crystal; method; remark; result
Tc3Zr deposited on a-ZrO2; r2SCAN; "a learned potential made the glass; this method failed a lab check: effective work function on HfO₂"; Φm,eff 4.05 eV
PtRu deposited on a-Al2O3; r2SCAN; "a learned potential made the glass; this method failed a lab check: effective work function on HfO₂"; Φm,eff 4.89 eV
BaMo deposited on a-Al2O3; r2SCAN; "a learned potential made the glass; this method failed a lab check: effective work function on HfO₂"; Φm,eff 3.22 eV
Pt3Si deposited on a-HfSiO4; r2SCAN; "a learned potential made the glass; this method failed a lab check: effective work function on HfO₂"; Φm,eff 5.16 eV
Fe3Os deposited on a-HfO2; r2SCAN; "a learned potential made the glass; this method failed a lab check: effective work function on HfO₂"; Φm,eff 4.27 eV
RuV deposited on a-ZrO2; r2SCAN; "a learned potential made the glass; this method failed a lab check: effective work function on HfO₂"; Φm,eff 4.10 eV
NbTa deposited on a-Al2O3; r2SCAN; "a learned potential made the glass; this method failed a lab check: effective work function on HfO₂"; Φm,eff 3.77 eV
AgZr deposited on a-ZrO2; r2SCAN; "a learned potential made the glass; this method failed a lab check: effective work function on HfO₂"; Φm,eff 3.71 eV
Au3Zr deposited on a-ZrO2; r2SCAN; "a learned potential made the glass; this method failed a lab check: effective work function on HfO₂"; Φm,eff 4.01 eV
Hf3Ni deposited on a-Al2O3; r2SCAN; "a learned potential made the glass; this method failed a lab check: effective work function on HfO₂"; Φm,eff 3.68 eV
InW deposited on a-HfSiO4; r2SCAN; "a learned potential made the glass; this method failed a lab check: effective work function on HfO₂"; Φm,eff 4.29 eV
Sc3W deposited on a-SiO2; r2SCAN; a learned potential made the glass; "Φm,eff 3.27 eV; separated-electrode WF 3.00 eV; work per unit area to separate the interface without relaxation 3.89 J m⁻²"
ScTa on amorphous Al2O3; r2SCAN; "a learned potential made the glass; this method failed a lab check: effective work function on HfO₂"; Φm,eff 3.57 eV
Ti3Au on amorphous SiO2; r2SCAN; a learned potential made the glass; "Φm,eff 3.94 eV; separated-electrode WF 3.68 eV; work per unit area to separate the interface without relaxation 2.16 J m⁻²"
Nb3Pb deposited on a-Al2O3; r2SCAN; "a learned potential made the glass; this method failed a lab check: effective work function on HfO₂"; Φm,eff 4.15 eV
OsTa deposited on a-SiO2; r2SCAN; a learned potential made the glass; "Φm,eff 3.99 eV; separated-electrode WF 4.14 eV; work per unit area to separate the interface without relaxation 1.91 J m⁻²"
InW deposited on a-ZrO2; r2SCAN; "a learned potential made the glass; this method failed a lab check: effective work function on HfO₂"; Φm,eff 4.04 eV
CrNb deposited on a-HfO2; r2SCAN; "a learned potential made the glass; this method failed a lab check: effective work function on HfO₂"; Φm,eff 3.72 eV
Mg3La deposited on a-HfO2; r2SCAN; "a learned potential made the glass; this method failed a lab check: effective work function on HfO₂"; Φm,eff 3.22 eV
CaSi on amorphous ZrO2; r2SCAN; "a learned potential made the glass; this method failed a lab check: effective work function on HfO₂"; Φm,eff 3.57 eV
PbZr deposited on a-Al2O3; r2SCAN; "a learned potential made the glass; this method failed a lab check: effective work function on HfO₂"; Φm,eff 4.09 eV
Ti3Be deposited on a-HfO2; r2SCAN; "a learned potential made the glass; this method failed a lab check: effective work function on HfO₂"; Φm,eff 3.58 eV
CrW on amorphous ZrO2; r2SCAN; "a learned potential made the glass; this method failed a lab check: effective work function on HfO₂"; Φm,eff 4.11 eV
Hf3Si on amorphous Al2O3; r2SCAN; "a learned potential made the glass; this method failed a lab check: effective work function on HfO₂"; Φm,eff 3.69 eV